Computed values

At the LDA level, TaPt3Se8 [P-3m1] shows a density of electronic states g(E) within roughly 0.4 eV on either side of the Fermi level of 0.275 states/eV per atom.

According to rMS-RPBEl, a Nb dopant on a Ti site in cubic Ti<sub>6</sub>Pt<sub>7</sub>Al<sub>16</sub> [Fm-3m] (1/6 substitution) has a density of electronic states g(E) within roughly 0.4 eV on either side of the Fermi level of 0.315 states/eV per atom.

According to r²SCAN+D3(BJ), a neutral missing Ta atom in monoclinic TaPtTe<sub>5</sub> [P2<sub>1</sub>/m] (28-atom supercell) has a density of electronic states g(E) within roughly 0.4 eV on either side of the Fermi level of 0.335 states/eV per atom.

At the PBEsol level, orthorhombic YNi<sub>3</sub>Zn<sub>2</sub> [Cmmm] shows a density of electronic states g(E) within roughly 0.4 eV on either side of the Fermi level of 0.615 states/eV per atom.

According to HSE12, tetragonal Sr<sub>2</sub>Ir<sub>4</sub>GeSb<sub>3</sub> [P-4m2] (remark: doubtful: the average over energy may be far from the value at the Fermi level itself, and can even change the other way) has a density of electronic states g(E) within roughly 0.4 eV on either side of the Fermi level of 0.341 states/eV per atom.

At the r²SCAN+SOC level, orthorhombic Ca<sub>5</sub>MgGa<sub>2</sub> [Fmmm] shows a density of electronic states g(E) within roughly 0.4 eV on either side of the Fermi level of 0.827 states/eV per atom.

At the LDA level, AsSb5 [Cm] shows a density of electronic states g(E) within roughly 0.4 eV on either side of the Fermi level of 0.180 states/eV per atom.

At the PBEsol level, a neutral missing P atom in tetragonal CaPt<sub>7</sub>Bi<sub>2</sub>P<sub>2</sub> [I4/mmm] (24-atom supercell) shows a density of electronic states g(E) within roughly 0.4 eV on either side of the Fermi level of 0.437 states/eV per atom.

At the PBEsol level, a neutral Pt-on-Hf antisite in cubic HfPtNiZn [F-43m] (32-atom supercell) shows a density of electronic states g(E) within roughly 0.4 eV on either side of the Fermi level of 0.579 states/eV per atom.

According to TM, a Nb dopant on a W site (site 1 of 5) in tetragonal W<sub>5</sub>GeSi<sub>9</sub> [I4mm] (10% Nb substitution) has a density of electronic states g(E) within roughly 0.4 eV on either side of the Fermi level of 0.179 states/eV per atom.

At the PBEsol level, tetragonal Hg<sub>4</sub>Ag<sub>4</sub>Pd [I4/mmm] shows a density of electronic states g(E) within roughly 0.4 eV on either side of the Fermi level of 0.297 states/eV per atom and an energy relative to the composition-weighted average of Hg<sub>4</sub>Ag<sub>5</sub> and Hg<sub>4</sub>Pd<sub>5</sub> in their I4/mmm forms of -10.06 meV atom⁻¹.

At the HSE06 level, a neutral As vacancy (site 1 of 2) in B3N2As [P3m1] (48-atom cell) shows a density of electronic states g(E) within roughly 0.4 eV on either side of the Fermi level of 0.047 states/eV per atom.

At the r²SCAN+SOC level, a neutral missing Hf atom (3-fold site) in monoclinic Hf<sub>4</sub>SiC<sub>2</sub> [P2<sub>1</sub>/m] (28-atom supercell) shows a density of electronic states g(E) within roughly 0.4 eV on either side of the Fermi level of 0.408 states/eV per atom.

At the r2SCAN level, a neutral missing Zn atom in trigonal LuCuZnAs<sub>2</sub> [P3m1] (30-atom supercell) shows a density of electronic states g(E) within roughly 0.4 eV on either side of the Fermi level of 0.204 states/eV per atom.

At the r2SCAN level, a neutral In self-interstitial in tetragonal Au<sub>14</sub>ZnIn [P4/mmm] (32-atom supercell) shows a density of electronic states g(E) within roughly 0.4 eV on either side of the Fermi level of 0.276 states/eV per atom.

According to PBEsol, V substituting for Re in Li2ReO3 [R-3c] (1 in 8) (remark: doubtful) has a density of electronic states g(E) within roughly 0.4 eV on either side of the Fermi level of 0.248 states/eV per atom, a spin polarization near E<sub>F</sub> of 21.64 %, a M<sub>tot</sub> per cell of 3.873 Bohr magnetons and a maximum local spin moment of 1.324 Bohr magnetons.

According to r2SCAN, a neutral V-on-Cu antisite in V2Ir9Cu [P4/mmm] (48-atom cell) has a density of electronic states g(E) within roughly 0.4 eV on either side of the Fermi level of 0.716 states/eV per atom.

At the optPBE-vdW level, orthorhombic Cu<sub>4</sub>MnNiGe<sub>2</sub>S<sub>8</sub> [Amm2] shows a density of electronic states g(E) within roughly 0.4 eV on either side of the Fermi level of 0.408 states/eV per atom, a spin polarization near E<sub>F</sub> of 1.63 % and a maximum local spin moment of 3.981 Bohr magnetons.

According to vdW-DF2, BaGaP2O8 [C2/m] has a density of electronic states g(E) within roughly 0.4 eV on either side of the Fermi level of 0.706 states/eV per atom.

At the HSE06 level, rhombohedral Ti<sub>2</sub>V<sub>3</sub>Ir [R-3m] shows a density of electronic states g(E) within roughly 0.4 eV on either side of the Fermi level of 0.365 states/eV per atom.

At the LDA level, hexagonal Hf<sub>3</sub>Ir<sub>2</sub>Au<sub>3</sub> [P-62m] (remark: doubtful) shows a density of electronic states g(E) within roughly 0.4 eV on either side of the Fermi level of 0.509 states/eV per atom.

According to PBEsol, a Ta dopant on a Pu site in cubic Laves phase PuIr<sub>2</sub> (1/8 substitution) (remark: doubtful) has a density of electronic states g(E) within roughly 0.4 eV on either side of the Fermi level of 2.024 states/eV per atom, a spin polarization near E<sub>F</sub> of 63.94 % and a M<sub>tot</sub> per cell of 33.45 Bohr magnetons.

At the HISS level, an Al dopant on a C site (site 1 of 2) in rhombohedral Si<sub>6</sub>C [R3m] (1/8 substitution) shows a density of electronic states g(E) within roughly 0.4 eV on either side of the Fermi level of 0.102 states/eV per atom.

At the LDA level, a Cr dopant on a Si site in fluorite-type cobalt disilicide [Fm-3m] (1/16 substitution) shows a density of electronic states g(E) within roughly 0.4 eV on either side of the Fermi level of 0.382 states/eV per atom.